{"compound": "bare TiN(100)", "system": "surface Ti atom (bonded to 5 N, and to C of the adsorbate; 0.1 Å below the adsorbate-free surface's top heavy atom; one of 2 alike) beside intact adsorbed CF, coverage 0.86 per nm²", "method": "RPBE ΔSCF on r2SCAN+rVV10 geometries", "remark": "its lab check passed, but had no case like this; at best metastable, as a reacted form is lower", "Ti 2p3/2 relative binding energy (substrate line set to zero) [eV]": 0.07}
{"compound": "bare anatase TiO2(101)", "system": "surface Ti atom (bonded to 5 O, and to N of the adsorbate; 0.7 Å below the adsorbate-free surface's top heavy atom) beside intact adsorbed NH3, coverage 0.86 per nm²", "method": "r2SCAN ΔSCF on r2SCAN+rVV10 geometries", "remark": "less sure for a transition metal in a compound", "Ti 2p3/2 relative binding energy (substrate line set to zero) [eV]": 0.03, "Ti 2p3/2 initial-state shift vs. the substrate line [eV]": -0.17, "final-state term of ΔEB(Ti 2p3/2) relative to the substrate peak [eV]": 0.20}
{"compound": "bare Ir(111) surface", "system": "Ti atom (in C4H12N2Ti; bonded to 2 N, and to 3 Ir of the surface) of the adsorbed product of the step Ti(NMe2)3* → Ti(NMe2)2* + NMe2* (earlier: Ti(NMe2)4 dissociates at its bond to NMe2), adsorbed at a surface density of 0.98 × 10¹⁴ per cm²", "method": "r2SCAN ΔSCF on r2SCAN+rVV10 geometries", "remark": "not checked against measurements; the product may have lower forms; less sure for a transition metal in a compound", "core-level Ti 2p3/2 binding-energy shift (relative to Ti bonded to 4 N in gaseous Ti(NMe2)4, after adding the adsorbate-free surface's work function) [eV]": -0.40, "initial-state part of the Ti 2p3/2 shift (relative to Ti bonded to 4 N in gaseous Ti(NMe2)4, after adding the adsorbate-free surface's work function) [eV]": 2.32, "final-state (screening) part of the Ti 2p3/2 shift (relative to Ti bonded to 4 N in gaseous Ti(NMe2)4, after adding the adsorbate-free surface's work function) [eV]": -2.72}
{"compound": "pristine (0001) facet of α-phase Al2O3", "system": "Ti atom (bonded to 4 F, and to 3 O of the surface) of intact adsorbed TiF4, adsorbed at a surface density of 0.73 × 10¹⁴ per cm²", "method": "HSE06 ΔSCF on r2SCAN+rVV10 geometries", "remark": "not checked against measurements; partly dissociated, with a bond stretched by over 18%; less sure, as electrons probably drifted into a level that the hole pulls down; less sure for a transition metal in a compound", "ΔEB(Ti 2p3/2) relative to Ti bound to 4 F in TiF4(g) [eV]": -2.75}